Sb4In2SeS7Cl2 in P1 was studied in PBEsol, where its D_calc equals 5.105 g/cm3, its nearest-neighbor distance averaged over all atoms equals 2.665 Å, its lattice parameter a equals 6.434 Å, its lattice constant b equals 7.708 Å, its unit-cell edge length c equals 8.222 Å and its mean nearest-neighbour (NN) distance of selenium for a coordination number of 3 equals 2.744 Å.
Within WC, the (010) RhCo4Pt3 surface in C2/m (4.0 Å thick layer) is found to have a net magnetization of 1.3 μB/atom.